First-principles data

compound & case & functional & remark & reaction energy of the ligand's uptake [eV] \\
\hline
α-AlF3(01-12) at its fivefold site & reaction Al(NH3)* + NH3(g) → Al(NH3)2* at a top Al atom (originally bonded to 5 F), 1.92 nm² cell & rev-vdW-DF2//r2SCAN+rVV10 & not checked against measurements; a state may be metastable & 0.38 \\
fluorinated wurtzite ZnO (10$\bar{1}$0) surface with an F coverage of 11.9 nm⁻² & reaction Zn* + F* + CH3SH(g) → Zn(SCH3)* + HF(g) at a top Zn atom (originally bonded to 4 F and 1 O), 1.34 nm² cell & HSE06-D3(BJ)//r2SCAN+rVV10 & not checked against measurements; the surface is metastable, as it has a lower form & -0.81 \\
β-ZrF$_4$(100) + 1 ZrF$_4$ unit & reaction Zr* + F* + Hhfac(g) → Zr(hfac)* + HF(g) at the added Zr atom (originally bonded to 6 F), 1.54 nm² cell & HSE06-D3(BJ)//r2SCAN+rVV10 & not checked against measurements & -0.52 \\
clean amorphous HfO$_2$ surface & reaction Hf(hfac)* + Hhfac(g) → Hf(hfac)2* + H* (on O) at a top Hf atom (originally bonded to 5 O), 1.19 nm² cell & RPBE//r2SCAN+rVV10 & not checked against measurements; a state may be metastable; crowded by its periodic images; one patch of a glass that a learned potential made & 0.91 \\